GaN(000-1) with adsorbed H, reaction GaCl3(g) + H* → GaCl2* + HCl(g) (exchange with a surface group; the molecule's Cl atom bonds to the surface group's H atom, and the rest of the molecule stays on the surface) at a surface N atom, θ_H = 0.75 ML, cell area 1.05 nm²; r2SCAN+rVV10; ZPE contribution to the overall reaction energy, with reactants and products both at infinite separation -0.14 eV
InF3(01-12), ligand transfer F* + SiCl4 → Cl* + SiFCl3, which hands Cl to a top In atom (originally bonded to 6 F; already with 2 Cl in place of as many F), 1.17 nm² cell; r2SCAN+rVV10 (remark: other bonds change too); ZPE(separated products) − ZPE(separated reactants) 0.00 eV